Calculated properties

Compound, Functional, Remark, Result
C2/m NbAs2(10-1)/P63mc CdSe(10-10), r²SCAN+rVV10 with HSE06 band edges, this method failed a lab check: a barrier's change between two metals on one substrate, electron Schottky barrier 0.265 eV; hole Schottky barrier 1.19 eV
"Fm-3m Al(110) on Pnma Sb2Se3(100), fit 2", r²SCAN+rVV10 with HSE06 band edges, this method failed a lab check: a barrier's change between two metals on one substrate, electron Schottky barrier 0.168 eV; hole Schottky barrier 1.17 eV
RuAl(110) on SrHfO3(001) (orthorhombic perovskite structure), r²SCAN+rVV10 with HSE06 band edges, -, electron Schottky barrier 2.31 eV
Fm-3m TiN(100) on P2/c InTaO4(110), r²SCAN+rVV10 with HSE06 band edges, this method failed a lab check: a barrier's change between two metals on one substrate, electron Schottky barrier 1.48 eV; hole Schottky barrier 3.88 eV
Pm-3m FeNi3(100)/Fd-3m MgSc2S4(100), r²SCAN+rVV10 with HSE06 band edges, this method failed a lab check: a barrier's change between two metals on one substrate, electron Schottky barrier 0.261 eV; hole Schottky barrier 2.35 eV
"P63/mmc Ru(10-10)/R-3m NaYS2(10-14), fit 2", r²SCAN+rVV10 with HSE06 band edges, this method failed a lab check: a barrier's change between two metals on one substrate, electron Schottky barrier 0.550 eV; hole Schottky barrier 2.63 eV
Fm-3m Ag(111) on I4/mmm SrO2(001), r²SCAN+rVV10 with HSE06 band edges, this method failed a lab check: a barrier's change between two metals on one substrate, electron Schottky barrier 3.38 eV; hole Schottky barrier 1.33 eV
monolayer ZrNCl on Ca2N, r²SCAN+rVV10 with HSE06 band edges, "the sheet didn't stay whole; this method failed a lab check: a barrier's change between two contacts, against spectra", electron Schottky barrier -0.477 eV; hole Schottky barrier 3.36 eV
Pnma Ni2Si(100)/Pnma Sb2Se3(101), r²SCAN+rVV10 with HSE06 band edges, this method failed a lab check: a barrier's change between two metals on one substrate, electron Schottky barrier 0.552 eV; hole Schottky barrier 0.789 eV
amorphous AlTaO4 on 4H-SiC, r²SCAN with hybrid band edges, a learned potential made the glass; this method failed a lab check: barrier for electrons, conduction band discontinuity (AlTaO4 relative to 4H-SiC) 0.514 eV
amorphous Ga2Ge2O7 on GaN, r²SCAN with hybrid band edges, a learned potential made the glass; this method failed a lab check: barrier for electrons, conduction band discontinuity (Ga2Ge2O7 relative to GaN) 1.06 eV
P63/mmc Tc(0001)/P63/mmc Li3As(0001), r²SCAN+rVV10 with HSE06 band edges, this method failed a lab check: a barrier's change between two metals on one substrate, electron Schottky barrier -0.399 eV; hole Schottky barrier 1.48 eV